{"compound": "a single Cu adatom at an A step (with a square microfacet), with Si in every second site of its edge, of Cu(111)", "method": "transition-state theory on PBEsol with r²SCAN+rVV10's prefactor", "remark": "the same calculation in r2SCAN+rVV10 missed its lab check on barriers; the added element's arrangement is assumed", "jump rate per path parallel to the step at its foot, 25 °C [s⁻¹]": 130000, "jump rate per path parallel to the step at its foot, 100 °C [s⁻¹]": 4.1e+06, "jump rate per path parallel to the step at its foot, 250 °C [s⁻¹]": 2.2e+08, "jump rate per path parallel to the step at its foot, 400 °C [s⁻¹]": 2e+09}
{"compound": "single Rh adatom at an A-type step on Rh(111) with 50% Ni in the edge row, at every other site", "method": "transition-state theory on RPBE with PBEsol's prefactor", "remark": "the same calculation in r2SCAN+rVV10 missed its lab check on barriers; the slab's magnetism may be an artefact; the added element's arrangement is assumed", "jump rate per path parallel to the step at its foot, 25 °C [s⁻¹]": 0.98, "jump rate per path parallel to the step at its foot, 100 °C [s⁻¹]": 360, "jump rate per path parallel to the step at its foot, 250 °C [s⁻¹]": 300000, "jump rate per path parallel to the step at its foot, 400 °C [s⁻¹]": 1.3e+07}
{"compound": "single Ir adatom at an A-type step on Ir(111) with 50% Zn in the edge row, at every other site", "method": "transition-state theory on PBEsol with r²SCAN+rVV10's prefactor", "remark": "the same calculation in r2SCAN+rVV10 missed its lab check on barriers; the adatom is metastable, as it's lower once it enters or rearranges the surface; the added element's arrangement is assumed", "jump rate per path parallel to the step at its foot, 25 °C [s⁻¹]": 1.4e-12, "jump rate per path parallel to the step at its foot, 100 °C [s⁻¹]": 1.2e-07, "jump rate per path parallel to the step at its foot, 250 °C [s⁻¹]": 0.049, "jump rate per path parallel to the step at its foot, 400 °C [s⁻¹]": 63}
{"compound": "isolated W adatom at the A step of stepped Ru(0001) (square microfacet)", "method": "transition-state theory on r²SCAN+rVV10 with PBEsol's prefactor", "remark": "this method missed its lab check on barriers; the adatom is metastable, as it's lower once it enters or rearranges the surface; the slab's magnetism may be an artefact", "jump rate per path parallel to the step at its foot, 25 °C [s⁻¹]": 6.3e-09, "jump rate per path parallel to the step at its foot, 100 °C [s⁻¹]": 9.3e-05, "jump rate per path parallel to the step at its foot, 250 °C [s⁻¹]": 5.2, "jump rate per path parallel to the step at its foot, 400 °C [s⁻¹]": 2200}
{"compound": "a single Rh adatom at a close-packed step of Mo(110)", "method": "transition-state theory on RPBE with r²SCAN+rVV10's prefactor", "remark": "the same calculation in r2SCAN+rVV10 missed its lab check on barriers", "jump rate per path parallel to the step at its foot, 25 °C [s⁻¹]": 72000, "jump rate per path parallel to the step at its foot, 100 °C [s⁻¹]": 2.3e+06, "jump rate per path parallel to the step at its foot, 250 °C [s⁻¹]": 1.2e+08, "jump rate per path parallel to the step at its foot, 400 °C [s⁻¹]": 1.1e+09}
{"compound": "isolated Au adatom at the A step of stepped Co(0001) (square microfacet)", "method": "transition-state theory on r²SCAN+rVV10 with RPBE's prefactor", "remark": "this method missed its lab check on barriers", "jump rate per path parallel to the step at its foot, 25 °C [s⁻¹]": 2.5e+07, "jump rate per path parallel to the step at its foot, 100 °C [s⁻¹]": 2.4e+08, "jump rate per path parallel to the step at its foot, 250 °C [s⁻¹]": 3.1e+09, "jump rate per path parallel to the step at its foot, 400 °C [s⁻¹]": 1.3e+10}